Calculations on N2H4(a) → NH2NH(a) + H(a) on Rh(211) precovered with 1.7 hexafluoroacetylacetonato ligands/nm² (1.78 nm² cell, hfac: hexafluoroacetylacetonate) with harmonic transition-state theory on rev-vdW-DF2 (remark: this method missed its lab check on clean surfaces' barriers; the layer rearranges into a higher form than its reference, and a lower one may exist; the layer has a lower arrangement that the search missed; the barrier may be too high, as the path starts above the reactants' lowest state; the search may have missed a lower arrangement of the layer) yield a 200 °C forward rate constant, log10(k/s⁻¹) of 1.8, a 300 °C forward rate constant, log10(k/s⁻¹) of 3.9, a 400 °C forward rate constant, log10(k/s⁻¹) of 5.4 and a common logarithm of the rate constant of the back reaction in s⁻¹ per site, at 300 °C and unit coverages of 3.5.
With harmonic transition-state theory on RPBE//rev-vdW-DF2, we obtain for the reaction Ru(acac)2(CO)2* → Ru(CH3C(O)CHC(CH2)O)(acac)(CO)2* + H* on Ru(10-15) precovered with 1.2 acac per nm² (1.69 nm² cell, acac: acetylacetonate) (remark: may be too fast, as any rise to the separated fragments isn't counted; the reactant is unbound in this method, so this means little) a 200 °C forward rate constant, log10(k/s⁻¹) of 10.2, a 300 °C forward rate constant, log10(k/s⁻¹) of 10.6 and a 400 °C forward rate constant, log10(k/s⁻¹) of 10.8.